Simulation summary

Calculations on AlN (wurtzite), In content 16.7% of cation sites ((0001) film, ε_xx = ε_yy = +3%, single SQS cell (Al40In8N48), single ferroelectric domain) with r2SCAN (remark: not checked against measurements) yield an elastic stiffness constant C11 of 314 GPa, an elastic stiffness constant C12 of 93 GPa, an elastic stiffness constant C13 of 99 GPa, an elastic stiffness constant C33 of 284 GPa and an elastic stiffness constant C44 of 112 GPa.
With rev-vdW-DF2, we obtain for Ta3O8 [Pmma] (remark: open d shells are described poorly without a U) a maximum phonon frequency without non-analytical term correction (NAC) of 966 1/cm, a ZPE of 0.062 eV atom⁻¹ and a S_vib at 298 K per mole of formula units of 251.0 J/(mol K).
With RPBE//rev-vdW-DF2, we obtain for the elementary step CH2N* + * → HCN* + H* on Mo3Si(110) with Si termination a forward barrier E_a,fwd, referenced to the adsorbed reactant of 1.22 eV.
With r2SCAN, we obtain for N on O's site in α-quartz GeO2 [P3121] (remark: this charge state isn't settled) a nearest-neighbour distance d_NN of N (neighbour: O), charge +5 of 1.11 Å, an off-centre displacement of the N atom at charge +5 of 1.25 Å, a nearest-neighbour distance d_NN of N (neighbour: O), charge +4 of 1.16 Å and an off-centre displacement of the N atom at charge +4 of 0.52 Å.